compound; case; functional; remark; log10 of the rate constant for desorption in s⁻¹ at 200 °C; log10 of the rate constant for desorption in s⁻¹ at 300 °C; log10 of the rate constant for desorption in s⁻¹ at 400 °C
C2H6 adsorbed on Ni-terminated δ-Ni2Si(100) (axes b < a < c); -; detailed balance with unit sticking on optB88-vdW//rev-vdW-DF2; the same calculation in rev-vdW-DF2 missed its lab check on binding energies; 10.8; 11.4; 11.8
MeCpH adsorbed on Ir(211); MeCpH: 1-methylcyclopentadiene; detailed balance with unit sticking on RPBE//rev-vdW-DF2; the same calculation in rev-vdW-DF2 missed its lab check on binding energies; -1.0; 2.4; 4.8
TaBr4* on Al-terminated Al3Ta(110); -; detailed balance with unit sticking on RPBE//rev-vdW-DF2; the same calculation in rev-vdW-DF2 missed its lab check on binding energies; -1.2; 2.2; 4.5
CH3NCH2/TiSi(210) (Si termination, lattice parameters b < c < a); -; detailed balance with unit sticking on optB88-vdW//rev-vdW-DF2; the same calculation in rev-vdW-DF2 missed its lab check on binding energies; 1.0; 3.9; 6.0
MoO2Cl2(ads) on the mixed Mo–Si termination of tetragonal MoSi2(110); -; detailed balance with unit sticking on optB88-vdW//rev-vdW-DF2; the same calculation in rev-vdW-DF2 missed its lab check on binding energies; -20.5; -13.7; -9.0
CH3OH* on Si-terminated NbSi2(10-12); -; detailed balance with unit sticking on optB88-vdW//rev-vdW-DF2; the same calculation in rev-vdW-DF2 missed its lab check on binding energies; 10.2; 11.2; 11.8
cyclic surface species cyclo[C(CH2CH3)CH2CH2CH2CH] on the mixed aluminum/iridium-terminated IrAl(110) face; -; detailed balance with unit sticking on optB88-vdW//rev-vdW-DF2; the same calculation in rev-vdW-DF2 missed its lab check on binding energies; 6.2; 8.2; 9.7
adsorbed CH3NH2 on Mo(111); -; detailed balance with unit sticking on optB88-vdW//rev-vdW-DF2; the same calculation in rev-vdW-DF2 missed its lab check on binding energies; 3.2; 5.3; 6.8
Al(N(CH3)2)2(CH3COCHCOCH3) surface species on the Al/Rh-terminated (110) facet of RhAl; acac: acetylacetonate; detailed balance with unit sticking on rev-vdW-DF2; this method missed its lab check on binding energies; -1.7; 2.6; 5.5
SiH3N(CH3)2/t-WSi2(112) (Si-terminated); -; detailed balance with unit sticking on rev-vdW-DF2; this method missed its lab check on binding energies; 5.0; 7.2; 8.7
CH3I adsorbed at the Si-terminated (011) face of MnP-structured RhSi, with axes b < a < c; -; detailed balance with unit sticking on rev-vdW-DF2; this method missed its lab check on binding energies; 8.3; 9.4; 10.1
CoCl2 on the Al/Co-terminated (110) surface of CoAl; -; detailed balance with unit sticking on optB88-vdW//rev-vdW-DF2; the same calculation in rev-vdW-DF2 missed its lab check on binding energies; -13.3; -8.0; -4.3
SiH2Cl2* on Si-terminated Mo5Si3(110); -; detailed balance with unit sticking on optB88-vdW//rev-vdW-DF2; the same calculation in rev-vdW-DF2 missed its lab check on binding energies; 3.4; 5.7; 7.2
CH3OH on the N/Ti-terminated (100) surface of TiN; -; detailed balance with unit sticking on optB88-vdW//rev-vdW-DF2; the same calculation in rev-vdW-DF2 missed its lab check on binding energies; 8.6; 9.8; 10.7
adsorbed NO on Cu(111); -; detailed balance with unit sticking on r²SCAN+rVV10//rev-vdW-DF2; the same calculation in rev-vdW-DF2 missed its lab check on binding energies; 2.9; 5.2; 6.8
SiF3I adsorbed on Co/Si-terminated CoSi(100); -; detailed balance with unit sticking on rev-vdW-DF2; this method missed its lab check on binding energies; 9.0; 10.2; 11.0
SiCl2I2 adsorbed on Si/Ti-terminated C54-TiSi2(131) (axes a < b < c); -; detailed balance with unit sticking on optB88-vdW//rev-vdW-DF2; "the same calculation in rev-vdW-DF2 missed its lab check on binding energies; an adsorbate has partly split; some starts fell apart, so it may be short-lived"; -10.6; -5.9; -2.6
CH3Br adsorbed on Al-terminated Al3Ti(110); -; detailed balance with unit sticking on r²SCAN+rVV10//rev-vdW-DF2; the same calculation in rev-vdW-DF2 missed its lab check on binding energies; 11.2; 11.7; 12.0
EtCpH* on Ru(10-11); EtCpH: 1-ethylcyclopentadiene; detailed balance with unit sticking on rev-vdW-DF2; this method missed its lab check on binding energies; -12.0; -6.6; -2.8
cyclo[CH(CH2CH3)CH2CH2CH2CH2] adsorbed on Si-terminated CoSi2(111); -; detailed balance with unit sticking on r²SCAN+rVV10//rev-vdW-DF2; the same calculation in rev-vdW-DF2 missed its lab check on binding energies; 11.5; 12.3; 12.9
adsorbed acacH on Pt(111); Hacac: acetylacetone (enol); detailed balance with unit sticking on optB88-vdW//rev-vdW-DF2; the same calculation in rev-vdW-DF2 missed its lab check on binding energies; 6.8; 8.9; 10.4
SiCl3OCH(CH2N(CH3)2)(CH3) on Ni/Si-terminated NiSi(111); -; detailed balance with unit sticking on r²SCAN+rVV10//rev-vdW-DF2; the same calculation in rev-vdW-DF2 missed its lab check on binding energies; 2.0; 4.9; 7.0
adsorbed CH2CO on Rh(111); -; detailed balance with unit sticking on rev-vdW-DF2; this method missed its lab check on binding energies; -0.5; 2.7; 4.9
CH3Cl adsorbed on Si-terminated PtSi(011) (axes b < a < c); -; detailed balance with unit sticking on r²SCAN+rVV10//rev-vdW-DF2; the same calculation in rev-vdW-DF2 missed its lab check on binding energies; 10.6; 11.2; 11.6